According to r2SCAN meta-GGA, MgZnRhO4 (Imma) has a Drude plasma energy ħΩ_p of 0.34 eV, a root mean square (RMS) electron velocity on the Fermi surface of 0.73 ×10⁵ m/s, a bulk resistivity × electron mean free path of 349 ×10⁻¹⁶ Ω m², a minimum plasma energy ħω_p of 0.28 eV, a highest plasma frequency ω_p in any direction of 0.41 eV and a resistivity–mean free path product along the best axis of 245 ×10⁻¹⁶ Ω m².

At the r2SCAN meta-GGA level, Y3Ga4Al2 (C2/m) shows a dip position in the reflection spectrum of 480 nm and a dip reflectivity R_dip of 44 %.